MIM structure with a monoclinic HfO2(010) dielectric, TiN(001) electrodes and 3.7 × 10¹⁴ cm⁻² of excess O, interstitial N (1.7 Å into the monoclinic HfO2(010) from the electrode's outer plane; nearest its centre are N at 0.0 Å, Ti at 1.9 Å and Ti at 1.9 Å) in a stack | PBEsol on r²SCAN geometries (remark: atoms' shifts narrowly missed their lab check; one small model of the interface; includes a wider rearrangement of the stack) | initial-state shift in the 1s binding energy of one nitrogen atom caused by the defect centered 3.5 Å away -0.05 eV | initial-state shift in the 1s binding energy of one nitrogen atom caused by the defect centered 3.6 Å away -0.15 eV | initial-state shift in the 4f binding energy of one hafnium atom caused by the defect centered 3.6 Å away 0.03 eV
Si3N4 with an overlayer of SiO2, N vacancy (charge -1; 5.8 Å into the amorphous Si3N4 from the interface; nearest its centre are Si at 1.1 Å, Si at 1.7 Å and Si at 1.8 Å) in a stack | PBEsol on HSE06 geometries (remark: atoms' shifts narrowly missed their lab check; one small model of the interface) | initial-state N 1s BE shift due to the defect for the atom with the 2nd highest of 3 distinct values 2.7 Å from its center -0.30 eV | change in N 1s binding energy on introducing the defect (initial-state model, single-atom value, highest among 3 kinds of site 2.7 Å from the defect centre) -0.22 eV | initial-state shift in the 1s binding energy of one nitrogen atom caused by the defect centered 2.8 Å away -0.19 eV | initial-state shift in the 2p binding energy of one silicon atom caused by the defect centered 2.9 Å away -0.60 eV | initial-state shift in the 1s binding energy of one nitrogen atom caused by the defect centered 3.0 Å away -0.50 eV | initial-state shift in the 2p binding energy of one silicon atom caused by the defect centered 3.2 Å away -0.44 eV